Task: estimate the PET-OMat-S (machine-learned potential) result for potassium hexaiodorhenate(IV) (Fm3̄m) (remark: not the ground state).
Answer: longitudinal speed of sound in a polycrystal 1.837 km/s, transverse speed of sound in a polycrystal 0.861 km/s and elastic Debye temperature 82.71 K

Q: What does r2SCAN give for InAlO3 (R3c) (remark: doubtful)?
A: The hole mass (harmonic mean over directions) is 2.788 m_e.